Calculated properties

At the optB88-vdW//rev-vdW-DF2 level, the reaction SiIN(C(CH3)(NCH3))(CH3)* → Me-amd* + SiI* on Si-terminated NiSi2(111) (Me-amd: N,N'-dimethylacetamidinate) (remark: not checked against measurements) shows a reaction energy for separately adsorbed reactants and products of 0.00 eV.